DFT results

Ag8Cu8Zn8Sn7OsSe32 (I-4); r2SCAN+rVV10; density ρ 5.88 g/cc; energy relative to competing phases 56 meV atom⁻¹; cohesive energy 3.37 eV per atom